formula & symmetry & system & functional & remark & result \\
\hline
bare α-Al2O3(0001) & - & C atom (bonded to N and 3 C; C-N 1.46 Å, C-C 1.54 to 1.55 Å) of intact adsorbed W(NtBu)2(NMe2)2, coverage 0.73 per nm² & r2SCAN on r2SCAN+rVV10 geometries & - & initial-state Bader charge of C (no core hole) 0.41 e; Bader charge of C with the core hole (hole charge included) -0.66 e; number of electrons gained by the adsorbate on core-hole formation from Bader analysis, which overestimates the charge transfer 0.20 \\
Al3Cu2 & P-3m1 & copper interstitial & GGA-PBEsol & the same calculation in r2SCAN missed its lab check on diffusion in compounds & Em in the basal plane 1.17 eV; sum of defect formation energy and basal-plane migration barrier, stoichiometric crystal at 300 °C 1.52 eV \\
the gas-phase dissociation CHF2CHF2 → CHF2CF2 + H & - & parent molecule: 1,1,2,2-tetrafluoroethane & CCSD(T)//ωB97X-D3(BJ) & not checked against measurements & BDE at 0 K 4.42 eV \\
pristine rhodium (111) substrate & - & O atom (in CO; bonded to C) of the adsorbed product of the step W(CO)5* → W(CO)4* + CO* (earlier: W(CO)6 dissociates at its bond to CO), coverage 1.01 per nm² & r2SCAN+rVV10 & the product may have lower forms & oxygen–carbon bond length 1.18 Å; z − z(top heavy atom of the adsorbate-free surface) 2.6 Å \\
hexagonal ZnO (P63mc) with Sn substituting for 2.78% of the Zn atoms (1.2×10²¹ cm⁻³) & - & periodic array of neutral dopants, at the undoped r2SCAN lattice, site symmetry 3m & r²SCAN & not checked against measurements & mean Sn nearest-neighbour bond length 2.149 Å; shortest bond length around Sn 2.125 Å; maximum Sn–ligand bond length 2.220 Å; displacement Δr of Sn relative to the host lattice site 0.10 Å; average distance from the original host atom to its nearest neighbors before substitution 1.973 Å \\
clean (110) surface of molybdenum & - & reaction MoO2Br2 → MoO2Br* + Br* at a full inhibitor layer of bis(dimethylamino)dimethylsilane (bound by SiMe2(NMe2)2 → SiC6H17N2* + ½ H2; 2.0 per nm²), less one molecule per cell,, 1.54 nm² cell & optB88-vdW//r2SCAN+rVV10 & not checked against measurements; an unconfirmed saddle & energy of the transition state with respect to the separated reactants -5.12 eV; surface reaction barrier starting from the adsorbed state 0.43 eV \\
amorphous TiO2 with 4.1 OH per nm² & - & bis(ethylcyclopentadienyl)ruthenium adsorbed on a full inhibitor layer of trimethoxy(propyl)silane (bound by Si(nPr)(OMe)3 + H* → SiC5H13O2* + CH4O; 2.0 per nm²), less one molecule per cell,, 1.46 nm² cell, gas at 10 Pa & transition-state theory on HSE06-D3(BJ)//r2SCAN+rVV10 & not checked against measurements; one patch of a glass that a learned potential made; with estimated vibrations & log10 of the equilibrium fractional coverage of the molecular (non-dissociated) precursor state at 250 °C, ignoring its reactions -4.6 \\
beta-Si3N4 & P63/m & P on Si's site next to Ti on Si's site, charge +1, C1 symmetry, atom: the defect's P, with 4 N as neighbours & HSE06 at r2SCAN's lattice & - & largest wavenumber from the one-atom partial Hessian (rest of the lattice frozen) 677 1/cm \\
TiO2 in the anatase structure with 1 O vacancy accompanying 2 O-site N per 8 formula units & - & lowest arrangement found, stress-free, space group C2/m & GGA-PBEsol & not checked against measurements & lowest Γ-point optical phonon frequency (23-atom cell, no LO-TO splitting) 49 1/cm; ω_max(Γ) (optical modes, 23-atom cell, no LO-TO splitting) 940 1/cm \\
silicon (100)-(2×1) with a single chlorine on each dimer atom & - & etch step (*Si)SiCl3 + *Si-Cl → *Si-*Si + SiCl4(g), where the two that stay were already bonded before the step (SiCl4 leaving, with a neighbour's Cl; once the site has reacted with 2 HCl), 1.18 nm² cell & HSE06-D3(BJ)//r2SCAN+rVV10 with a CCSD(T) cluster correction & r2SCAN+rVV10 missed its lab check on desorption; includes the strain of a crowded layer & reaction energy including product desorption 1.16 eV; desorption energy (E_des) of the gas-phase product 0.42 eV \\
a-AlF3 & - & reaction Al* + 3 F* + 3 CH4(g) → Al vacancy + Al(CH3)3(g) + 3 HF(g) at a top Al atom (originally bonded to 5 F), 1.39 nm² cell & HSE06-D3(BJ)//r2SCAN+rVV10 & r2SCAN+rVV10 missed its lab check on which materials etch; one site of one small amorphous model & overall energy of reaction per atom etched 9.51 eV \\
bare monoclinic WO3(001) & - & ordered monolayer of the phosphonic acid C18H39O3P (R-PO(OH)2 → RPO3H* + H*, R = octadecyl, H* on a surface anion) & BEEF-vdW on rev-vdW-DF2 geometries & this kind of calculation missed its lab check; at one density or more, protons moved, so the layer isn't quite the equation's product & surface density that minimises the energy per molecule, of the two values 1.84 and 3.69 1.84 molecules/nm² \\
complex ion [Ir(NH3)2(H2O)4]⁴⁺ dissolved in water & - & octahedral, doublet & B3LYP-D4/C-PCM with no outer waters & - & highest vibrational wavenumber in the harmonic approximation 3739 1/cm \\
an adlayer of atomic Cl on Si-terminated IrSi(011) (axes b < a < c) & - & 1.57 nm² cell & r2SCAN+rVV10//rev-vdW-DF2 & not checked against measurements; the surface itself rearranges & integral formation energy per adsorbate at 11.4 nm⁻², referred to gaseous Cl2 -1.63 eV \\
CoSi & P213 & zirconium on the silicon site & RPBE & not checked against measurements & relative formation energy of Zr (most stable site = 0) under extreme Co-rich conditions, at which a native defect forms at no energy cost 0.00 eV; relative formation energy of Zr (most stable site = 0) under extreme Si-rich conditions, at which a native defect forms at no energy cost 0.00 eV; E_f − E_f,min for Zr sites at mid-range chemical potentials 0.00 eV \\
atomic Cl adsorbed on Si-terminated C54-TiSi2(111) precovered with 13.2 Si per nm² & - & 1.36 nm² cell & r2SCAN+rVV10//rev-vdW-DF2 & the same calculation in rev-vdW-DF2 missed its lab check on clean surfaces; the surface itself rearranges; an adsorbed state may be short-lived; the search may have missed a lower arrangement of the layer & E_ads (negative if bound) -3.70 eV; ΔE_ads relative to the clean surface (positive = weaker adsorption) -0.39 eV \\
non-crystalline In-Ga oxide of metal composition In:Ga = 1:1 & - & O atom (bonded to 2 In and 1 Ga; to 3 In and 1 Ga without the defect; 3.80 Å from the defect) at interstitial H (charge -1; as a hydroxyl; nearest metals Ga at 2.5 Å, Ga at 2.5 Å, Ga at 2.5 Å, In at 2.5 Å and Ga at 3.1 Å) & r²SCAN & such values missed their lab check; a learned potential made the glass; metals trap two of the electrons, and in HSE06 such forms are almost never as stable as charge +1; includes a lasting rearrangement of the glass & ¹⁷O QCC (C_Q) 3.65 MHz; electric field gradient asymmetry parameter 0.77 \\
amorphous In-Ga-Zn-O (In:Ga:Zn = 1:4:1) & - & Ga atom (bonded to 5 O at 1.90 to 1.99 Å), defect-free, quenched sample 2 & r²SCAN & such values missed their lab check; a learned potential made the glass & C_Q(⁷¹Ga) 20.9 MHz; electric field gradient asymmetry parameter 0.24 \\
SiF2I* → SiFI* + F* step on the Ni-terminated δ-Ni2Si(100) slab (axes b < a < c) & - & - & RPBE//rev-vdW-DF2 & not checked against measurements; a bond is so stretched that an adsorbate may be little more than its pieces; an adsorbate has partly split & ΔE of reaction with adsorbates at infinite separation 0.64 eV \\
Ru(0001)-p(2×2)-O (θ = 1/4, hcp sites) & - & C atom (bonded to 2 F and C, and to Ru of the surface) of intact adsorbed hexafluorobutadiene, coverage 0.99 per nm² & PBEsol ΔSCF on r2SCAN+rVV10 geometries & not checked against measurements; at best metastable, as a reacted form is lower; a bond of the surface opens & C 1s core-level shift relative to C bonded to 2 F and one C in gas-phase C4F6 after adding the work function of the adsorbate-free surface -3.23 eV \\
Be–Cu pair (neutral atoms, isolated) & - & lowest electronic state found, spin-unrestricted & scalar-relativistic ωB97M-V & unlike r2SCAN's & 2M_S at R = 0.25 Å 1; 2M_S at R = 0.3 Å 1; 2M_S at R = 0.35 Å 1; 2M_S at R = 0.4 Å 1; 2M_S at R = 0.45 Å 1; 2M_S at R = 0.5 Å 1 \\
α-cristobalite SiO2(101) with 4.9 Q³ silanols/nm² & - & O atom (in C4H10AlO4; bonded to 2 O) of the adsorbed product of the step O-AlMe(OiPr)* + O3 → O-AlMe(OCMe2-OOOH)* (earlier: AlMe2(OiPr) monomer binds at O-H and loses Me as CH4), coverage 0.61 per nm² & HSE06 ΔSCF on r2SCAN+rVV10 geometries & not checked against measurements; the product may have lower forms; less sure, as electrons probably drifted into a level that the hole pulls down & core-level O 1s binding-energy shift (relative to O bonded to 2 O in gaseous O3) -7.10 eV \\
beta-Ga2O3 & C2/m & copper on the gallium site, charge -1, spin 1/2, on the Ga site with 6 O at a mean 2.00 Å, about C1 symmetry, nucleus: O with 3 Ga at 1.85 to 2.07 Å and 1 Cu at 1.99 Å, 1.99 Å from the atom with the most spin & r2SCAN on HSE06 geometries & - & quadrupolar coupling constant χ of oxygen-17 -2.32 MHz; local spin population from Voronoi analysis 0.084 electrons \\
hydroxylated m-ZrO2(-111), bridging OH coverage 4.5 nm⁻² & - & reaction [C6H5N]H* + HfCl4 → [C6H5N]HfCl3* + HCl at a full inhibitor layer of aniline (bound by aniline + OH* → C6H6N* + H2O; 2.3 per nm²), less one molecule per cell,, 1.33 nm² cell, gas at 10 Pa & transition-state theory on optB88-vdW//r2SCAN+rVV10 & not checked against measurements; a higher saddle may lie on the way; from a constrained structure, not a true saddle; with estimated vibrations & log k (base 10, k in s⁻¹) for the surface reaction from the adsorbed state at 250 °C -1.5 \\